DFT results

compound  space group  system  theory  remark  result
VNi5  Cmmm, orthorhombic  (100) surface, d_slab = 5.2 Å  r2SCAN+rVV10  -  D(E) averaged from about 0.2 eV below to about 0.2 eV above EF 1.201 states/eV per atom
AgAl5  P4/mmm, tetragonal  H_{i}^×, 24 atoms/cell  DFT (PBEsol)  doubtful  D(E) averaged from about 0.4 eV below to about 0.4 eV above EF 0.340 states/eV per atom
B20 PtAl  P213, cubic  Ga_{Pt}, 1-in-16 replacement  DFT (PBEsol)  -  D(E) averaged from about 0.4 eV below to about 0.4 eV above EF 0.202 states/eV per atom
ZrTi2TaN4  P2/m, monoclinic  Bi_{Ta}, 1-in-4 replacement  PET-OMat-S (machine-learned potential)  -  substitution energy 6.01 eV